Al3Lu [Pm-3m], 0.2 at.% excess Lu
functional: PBEsol + transition-state theory with r2SCAN vibrations
remark: the same calculation in r2SCAN missed its lab check on diffusion in compounds; a lower path may exist
Arrhenius activation energy at 300 °C of the net-transport (not tracer) diffusivity of Lu: 1.81 eV
log10 of the net-transport (not tracer) diffusivity of Lu in cm²/s at 100 °C: -28.3
log10 of the net-transport (not tracer) diffusivity of Lu in cm²/s at 300 °C: -19.7
log10 of the net-transport (not tracer) diffusivity of Lu in cm²/s at 400 °C: -17.4